Calculated properties

compound & system & theory & V 3d character of the excess-electron orbital in the relaxed anion [%] & Cl 3p character of the excess-electron orbital in the relaxed anion [%] & RMS radius of the excess-electron orbital in the relaxed anion [Å] \\
\hline
gaseous V(NtBu)Cl3 & name: (tert-butylimido)trichlorovanadium & ωB97M-V//ωB97X-D3(BJ) & 75 & 19 & 1.3 \\